Computed values

With r²SCAN, we obtain for cleavage through a sheet of In on Ga sites in the (10-10) plane of GaN (P63mc) (wurtzite structure, 1.51 In per nm² or 1 per 4 primitive cells of the plane, neutral cell, cut between atomic planes 1.84 Å apart, with Ga and N outermost on both sides, with In on the relaxed surface after cleaving) (remark: may be a surface state) an ionization potential (IP) of the highest occupied state for the In-decorated surface of 5.54 eV.